crystal, space group, theory, result
Cs3AcF7, Cm, r2SCAN, magnetisation 0.041 T
LaAg5F8, I-4m2, r2SCAN, mean Bader basin volume (Ag) 18.1 Å³; mean Bader basin volume (La) 17.3 Å³; mean Bader basin volume (F) 13.2 Å³
Cs2KGaF6, Fm-3m, r2SCAN, "electrons per atom (filled shells, Ga 4p) 0.6; band centre from the valence band top (filled shells, Ga 4p) -2.45 eV; electrons per atom (filled shells, F 2p) 5.7; band centre from the valence band top (filled shells, F 2p) -0.83 eV"
K6MoBr12, R-3, r2SCAN+rVV10, "electrons per atom (filled shells, K 3p) 6.0; band centre from the valence band top (filled shells, K 3p) -11.65 eV; electrons per atom (filled shells, Mo 4d) 4.7; electrons per atom (filled shells, Br 4p) 5.5; band centre from the valence band top (filled shells, Br 4p) -1.08 eV"
Cm2Cl3, C2/m, r2SCAN+rVV10, net moment 0.00 μB per formula unit
Ba3PtP, P21/c, r2SCAN+rVV10, net spin moment (with spin-orbit coupling) 0.66 μB per formula unit
CaLaMn2O6, Pmn21, HSE06, calculated band gap 0.00 eV
K4RuO5, C2, HSE06, calculated least direct gap 2.69 eV
CsZnP3O9, R3, r2SCAN, formation energy -2.31 eV/atom
La2Co3Ni, R-3m, r2SCAN, plasma frequency 2.47 eV; rms Fermi velocity 2.73 ×10⁵ m/s; resistivity times mean free path 23.4 ×10⁻¹⁶ Ω m²; lowest plasma frequency 2.37 eV; highest plasma frequency 2.67 eV; resistivity times mean free path along best axis 19.7 ×10⁻¹⁶ Ω m²
Na2U2HfS6, C2/m, r2SCAN, mean Bader basin volume (Na) 9.6 Å³; mean Bader basin volume (U) 20.9 Å³; mean Bader basin volume (Hf) 12.8 Å³; mean Bader basin volume (S) 32.4 Å³
UIBr6, C2/m, r2SCAN+rVV10, magnetisation 0.037 T